{"formula": "TiTaN2", "sg": "P4/mmm", "xc": "r²SCAN", "percent expansion of the a axis for 1% volume expansion": 0.34, "percentage lattice strain Δc/c at 1% volume dilatation": 0.32}
{"formula": "LaScS3", "sg": "Pnma", "xc": "r²SCAN", "percent expansion of the a axis for 1% volume expansion": 0.20, "percentage b-axis strain at 1% volumetric strain": 0.33, "percentage lattice strain Δc/c at 1% volume dilatation": 0.47}
{"formula": "YAuSn", "sg": "P63mc", "xc": "r²SCAN", "percent expansion of the a axis for 1% volume expansion": 0.25, "percentage lattice strain Δc/c at 1% volume dilatation": 0.49}
{"formula": "Ti2(SO4)3", "sg": "P-1", "xc": "r²SCAN+U", "percent expansion of the a axis for 1% volume expansion": 0.51, "percentage b-axis strain at 1% volumetric strain": 0.34, "percentage lattice strain Δc/c at 1% volume dilatation": 0.31}
{"formula": "tetragonal ScNi2Si3", "sg": "#139", "xc": "r²SCAN", "percent expansion of the a axis for 1% volume expansion": 0.40, "percentage lattice strain Δc/c at 1% volume dilatation": 0.19}
{"formula": "tetragonal Zr5Ni4Al", "sg": "#83", "xc": "r²SCAN", "percent expansion of the a axis for 1% volume expansion": 0.31, "percentage lattice strain Δc/c at 1% volume dilatation": 0.38}
{"formula": "SrMo2(PO4)3", "sg": "P-1", "xc": "r²SCAN+U", "percent expansion of the a axis for 1% volume expansion": 0.50, "percentage b-axis strain at 1% volumetric strain": 0.48, "percentage lattice strain Δc/c at 1% volume dilatation": 0.15}
{"formula": "orthorhombic Ca2AuN", "sg": "#63", "xc": "r²SCAN", "percent expansion of the a axis for 1% volume expansion": 0.37, "percentage b-axis strain at 1% volumetric strain": 0.35, "percentage lattice strain Δc/c at 1% volume dilatation": 0.28}
{"formula": "hexagonal Zr5Sb4", "sg": "#193", "xc": "r²SCAN", "percent expansion of the a axis for 1% volume expansion": 0.32, "percentage lattice strain Δc/c at 1% volume dilatation": 0.35}
{"formula": "Sr2Ca2SbAsO", "sg": "I4mm", "xc": "r²SCAN+rVV10", "percent expansion of the a axis for 1% volume expansion": 0.29, "percentage lattice strain Δc/c at 1% volume dilatation": 0.41}
{"formula": "Tl2AlF5", "sg": "Cmcm", "xc": "r²SCAN", "percent expansion of the a axis for 1% volume expansion": 0.48, "percentage b-axis strain at 1% volumetric strain": 0.49, "percentage lattice strain Δc/c at 1% volume dilatation": 0.03}
{"formula": "tetragonal CaTiO3", "sg": "#140", "xc": "r²SCAN", "percent expansion of the a axis for 1% volume expansion": 0.38, "percentage lattice strain Δc/c at 1% volume dilatation": 0.23}
{"formula": "triclinic CuSO4·H2O", "sg": "#2", "xc": "r²SCAN", "percent expansion of the a axis for 1% volume expansion": 0.10, "percentage b-axis strain at 1% volumetric strain": 0.37, "percentage lattice strain Δc/c at 1% volume dilatation": 0.42}
{"formula": "orthorhombic MgGaF5", "sg": "#20", "xc": "r²SCAN", "percent expansion of the a axis for 1% volume expansion": 0.44, "percentage b-axis strain at 1% volumetric strain": 0.31, "percentage lattice strain Δc/c at 1% volume dilatation": 0.25}
{"formula": "C14 YMg2", "xc": "r²SCAN", "percent expansion of the a axis for 1% volume expansion": 0.33, "percentage lattice strain Δc/c at 1% volume dilatation": 0.33}
{"formula": "hexagonal YPtSn", "sg": "#189", "xc": "r²SCAN", "percent expansion of the a axis for 1% volume expansion": 0.30, "percentage lattice strain Δc/c at 1% volume dilatation": 0.39}